First-principles data

clean InAs(001) with the β2(2×4) reconstruction, reaction GaCl3(g) → GaCl2* + Cl* (dissociative adsorption) at the two atoms of one dimer (bare As and bare As), dimer in the top layer, surface cell of 2.96 nm² by r2SCAN+rVV10 => d_Ga-As (new bond, final state) 2.37 Å, d_Cl-As (new bond, final state) 2.31 Å
m-ZrO2, complex formed by lanthanum substituting for zirconium and nitrogen substituting for oxygen, charge +3, spin 1/2, on the O site with 3 Zr at a mean 2.09 Å, about C1 symmetry, nucleus: O with 1 N at 1.34 Å, 2 Zr at 2.19 to 2.44 Å and 1 La at 2.40 Å, 1.34 Å from the atom with the most spin by DD-PBE0 on HSE06 geometries => ¹⁷O isotropic hyperfine coupling constant -14.6 MHz, ¹⁷O anisotropic hfi parameter (A∥ − a)/2 -28.3 MHz, ¹⁷O quadrupolar coupling constant C_Q -11.7 MHz, Voronoi spin population of the atom 0.154 electrons
gas-phase dissociative electron attachment e⁻ + Cu(nacnac)(CNMe) → Cu(CNMe)⁻ (as loosely held pieces) + nacnac, CNMe: methyl isocyanide, nacnac: N,N'-dimethyl-2,4-pentanediiminato by B2GP-PLYP-D3(BJ)//ωB97X-D3(BJ) (remark: not checked against measurements; spin-contaminated) => 0 K thermochemical threshold energy 3.93 eV
Mo [Im-3m, No. 229], substitutional Ru-S pair (both on Mo sites), 108-site supercell, pair separation 2.44 Å, lattice-site separation 2.73 Å, 3 common host neighbors by PBEsol on rescaled r2SCAN geometries (remark: the same calculation in r2SCAN missed its lab check on indium's pairs in Cu and Ag) => binding energy E_b (positive values indicate an attractive interaction) 0.337 eV